Simulation summary

When orthorhombic Al2BaO4 (Ama2) is calculated with r2SCAN, the mean phonon frequency (Ba) is 94 cm-1, the mean phonon frequency (Al) is 494 cm-1 and the mean phonon frequency (O) is 454 cm-1.
When monoclinic K2Te2O5 (P21/c) is calculated with r2SCAN, the mean phonon frequency (K) is 129 cm-1, the mean phonon frequency (Te) is 172 cm-1 and the mean phonon frequency (O) is 386 cm-1.
We ran r2SCAN on trigonal SnMgTeO6 (P-31c) and found that its mean phonon frequency (Mg) is 361 cm-1, its mean phonon frequency (Sn) is 200 cm-1, its mean phonon frequency (Te) is 267 cm-1 and its mean phonon frequency (O) is 482 cm-1.
When CaRhRuO6 (P-31c) is calculated with r2SCAN, the mean phonon frequency is 353 cm-1, the Debye temperature of the mean phonon frequency is 677 K, the widest phonon gap is 63 cm-1, the zero point energy is 65.6 meV/atom and the isochoric specific heat at 298 K is 0.507 J/(g K).
When pyrochlore Zr2Y2O7 is calculated with r2SCAN, the mean phonon frequency (Y) is 143 cm-1, the mean phonon frequency (Zr) is 223 cm-1 and the mean phonon frequency (O) is 408 cm-1.
When AlC4N2H4Br3 (C2/c) is calculated with r2SCAN+rVV10, the mean phonon frequency (Al) is 337 cm-1, the mean phonon frequency (C) is 862 cm-1, the mean phonon frequency (N) is 750 cm-1, the mean phonon frequency (H) is 1685 cm-1 and the mean phonon frequency (Br) is 104 cm-1.
We ran r2SCAN+rVV10 on monoclinic Ba2GeP2 (P21/c) and found that its mean phonon frequency (Ba) is 86 cm-1, its mean phonon frequency (Ge) is 170 cm-1 and its mean phonon frequency (P) is 216 cm-1.
We ran r2SCAN on WGe2 (I4/mmm) and found that its mean phonon frequency (W) is 140 cm-1 and its mean phonon frequency (Ge) is 192 cm-1.